First-principles data

When Nb3Cu2AuZn6 (Cmmm, #65) is calculated with r2SCAN+SOC, the density of states within about 0.4 eV of the Fermi level is 0.375 states/eV per atom and the energy of mixing from NbCuZn2 and NbAuZn2 in the P4/mmm structure is -2.186 meV/atom.
When Cd3Hg5S6Se2 (P3m1, #156) is calculated with SG4, the volume is 26.1 Å³ per atom.
We ran HSE06 on strontium dioxide (Cmcm, #63) and found that its calculated band gap is 4.40 eV.
When Ir3In2Al (P4/mmm) (+2.4% biaxial strain in the (001) plane) is calculated with HSE06, the density of states within about 0.2 eV of the Fermi level is 0.258 states/eV per atom, the energy relative to the unstrained cell is 14.25 meV/atom and the mean in-plane stress, positive in tension is 5.582 GPa.
We ran PBEsol on BaPdInSn (R3m, #160) and found that its elastic constant C13 is 35.44 GPa, its elastic constant C33 is 59.55 GPa, its elastic constant C44 is 22.70 GPa, its Drude plasma energy (mean over directions) is 4.107 eV, its Drude plasma energy (in the basal plane) is 4.456 eV and its Drude plasma energy (along c) is 3.299 eV.
We ran BLYP on Au2AgZn (P4/mmm) (at 12 GPa) (remark: doubtful: it relaxed to a cell whose proportions differ from the given one's by over 8%) and found that its volume is 16.6 Å³ per atom.
We ran PBEsol on SrAuCuGe2 (I-4m2, #119) (+1.5% biaxial strain in the (001) plane) and found that its volume is 19.8 Å³ per atom.
We ran r2SCAN on Mg8Cu2AlZn (P422, #89) (+1% uniaxial strain along [001], other dimensions held) (remark: without LO-TO splitting) and found that its highest zone-center phonon frequency is 308 cm⁻¹.
When Mg4ZnS2Te3 (Imm2, #44) is calculated with r2SCAN, the calculated band gap is 2.34 eV.
We ran r2SCAN on Ru2PtIn (I4/mmm, #139) and found that its density is 13.83 g/cm³, its mean distance to the nearest neighbour is 2.779 Å, its lattice constant a is 3.981 Å, its lattice constant c is 7.758 Å and its mean distance from the Ru site to its 12 nearest neighbours is 2.791 Å.
When LaRuSi (P4/nmm, #129) is calculated with r2SCAN, the density of states within about 0.4 eV of the Fermi level is 0.650 states/eV per atom and the highest zone-centre vibration of the computed cell is 356.6 cm⁻¹.
We ran PBEsol on CoRh4Ti5 (P4/mmm) (remark: without LO-TO splitting) and found that its highest zone-center phonon frequency is 299 cm⁻¹.
We ran LDA on YGa3N4 (I-42m, #121) and found that its calculated smallest direct gap is 2.018 eV.
When BaPt (R-3m, #166) is calculated with HSE06 (remark: doubtful), the lowest optical phonon at the zone centre (negative if imaginary) is 55.56 cm⁻¹.
We ran HSE06 on CaInO2Cl (C2/m, #12) and found that its volume is 18.5 Å³ per atom.
We ran BLYP+SOC on ScHfIrAg (F-43m, #216) (on the lattice of ScHfIrRh) and found that its density of states within about 0.2 eV of the Fermi level is 0.772 states/eV per atom and its mean Fermi velocity is 3.463 10⁵ m/s.
We ran MACE-MPA-0 (machine-learned potential) on TaNbCN (Imm2, #44) and found that its volume is 11.3 Å³ per atom.
We ran r2SCAN on sodium sulfhydrate (I4/m, #87) (-2.4% biaxial strain in the (001) plane) and found that its volume is 16.6 Å³ per atom.
We ran HSE06 on Ga3AlBP5 (R3m, #160) (-1.5% uniaxial strain along [11-20]) and found that its mean transverse strain is 0.332 %.
We ran PBEsol on MnZn2CoSe4 (P-42m, #111) (+1.5% uniaxial strain along [001]) (remark: doubtful) and found that its density of states within about 0.2 eV of the Fermi level is 0.567 states/eV per atom, its spin polarisation near the Fermi level is 100 %, its largest spin moment on one atom is 3.383 μB, its energy relative to the unstrained cell is 0.700 meV/atom and its uniaxial stress, positive in tension is 0.451 GPa.
We ran r2SCANh on KGaSe2 (C2/c, #15) (+2.4% biaxial strain in the (001) plane, other dimensions held) and found that its calculated band gap is 3.49 eV.
We ran SevenNet-l3i5 (machine-learned potential) on Zr3TiC (Pm-3m, #221) and found that its lowest optical phonon at the zone centre (negative if imaginary) is 90.25 cm⁻¹.
We ran PBEsol on RbNaMg2P2 (P4mm, #99) (remark: doubtful) and found that its static dielectric constant is 13.8.
When spinel CdGa2O4 (Fd-3m) is calculated with r2SCAN, the volume is 11.4 Å³ per atom.
When Fe6SnGe (P4/mmm) (on the lattice of Fe6AlGe) is calculated with r2SCAN (remark: without LO-TO splitting), the highest zone-center phonon frequency is 324 cm⁻¹.
We ran LDA on HfTa3CN3 (Pm-3m, #221) and found that its volume is 10.6 Å³ per atom.
We ran rVV10 on BaSr2Tl3S3Cl3 (Cm, #8) and found that its longitudinal speed of sound in a polycrystal is 2.865 km/s, its transverse speed of sound in a polycrystal is 1.505 km/s and its elastic Debye temperature is 158.3 K.
We ran r2SCAN+D3(BJ)-ATM on Zr4AlB7 (P-6m2, #187) and found that its formation energy is -0.86 eV per atom.
We ran PBEsol on CaWS4 (I4_1/a, #88) and found that its elastic constant C13 is 32.20 GPa, its elastic constant C33 is 48.78 GPa, its elastic constant C44 is 11.95 GPa, its Poisson's ratio (Hill average) is 0.358, its longitudinal speed of sound in a polycrystal is 3.779 km/s and its transverse speed of sound in a polycrystal is 1.779 km/s.
We ran PET-OMat-S (machine-learned potential) on Sr2HfO4 (Pbam, #55) (+3% biaxial strain in the (001) plane, other dimensions held) and found that its energy relative to the unstrained cell is 20.72 meV/atom and its mean in-plane stress, positive in tension is 6.754 GPa.
We ran PET-OMAD-S (machine-learned potential) on InSiP (R3m, #160) and found that its formation energy is -0.09 eV per atom.
We ran HSE06 on Mn3Fe5 (R32, #155) and found that its net magnetic moment is 3.35 μB per atom.